First-principles data

1. Mg3YLu3Co2 (Pm): AM05 (remark: doubtful: it includes the strain energy of another functional's geometry) energy relative to the composition-weighted average of Mg3Y4Co2 and Mg3Lu4Co2 in their P2/m forms 4.762 meV atom⁻¹